{"compound": "cubic Se3S", "space_group": "Im-3m", "method": "r2SCAN+D4", "remark": "doubtful: the cell and its end members may not have kept one structure", "energy of mixing from Se and S in the Pm-3m structure [meV/atom]": 4.671}